1. Cu(111) (clean surface), reaction [C3H7O]* + HfCp(NMe2)3 → NMe2* + [C3H7O]Hf(C5H5)(NMe2)2 (HfCp(NMe2)3 = (cyclopentadienyl)tris(dimethylamido)hafnium) at a full inhibitor layer of isopropanol (bound by iPrOH → C3H7O* + ½ H2; 3.4 per nm²), less one molecule per cell,, 1.48 nm² cell: r²SCAN+rVV10 (remark: not checked against measurements) ΔEr for forming the adsorbed products from the non-interacting reactants -0.86 eV, net reaction energy with reactants and products at infinite separation 0.08 eV
2. Ru(0001) (clean surface), tricarbonyl(trimethylenemethane)ruthenium adsorbed on a full inhibitor layer of phenol (bound by phenol → C6H5O* + ½ H2; 2.5 per nm²), 1.57 nm² cell, gas at 10 Pa: transition-state theory on optB88-vdW//r²SCAN+rVV10 (remark: not checked against measurements; with estimated vibrations) log10 of the equilibrium site occupancy (fraction of sites) by the intact molecule at 250 °C, neglecting reactions -7.7
3. amorphous SiO2 with a surface F density of 4.1 nm⁻², reaction F* + Hf(MeCp)2Me(OMe) → OMe* + Hf(MeCp)2MeF (Hf(MeCp)2Me(OMe) = methoxo(methyl)bis(methylcyclopentadienyl)hafnium), 1.45 nm² cell: optB88-vdW//r²SCAN+rVV10 (remark: not checked against measurements; one patch of a glass that a learned potential made; the slab has a lower form) ΔEr for forming the adsorbed products from the non-interacting reactants -1.10 eV, net reaction energy with reactants and products at infinite separation -0.26 eV, energy required to desorb the gaseous product 0.84 eV
4. hydroxylated hexagonal La2O3(0001), with 10.0 OH per nm², reaction [C6H5N]H* + Hf(NMe2)4 → [C6H5N]Hf(NMe2)3* + HNMe2 (Hf(NMe2)4 = tetrakis(dimethylamido)hafnium) at a full inhibitor layer of aniline (bound by aniline + OH* → C6H6N* + H2O; 3.3 per nm²), 1.20 nm² cell: r²SCAN+rVV10 (remark: not checked against measurements; other bonds change too; the slab has a lower form; the surface has many forms, and lower ones may exist) ΔEr for forming the adsorbed products from the non-interacting reactants 0.81 eV, net reaction energy with reactants and products at infinite separation 0.56 eV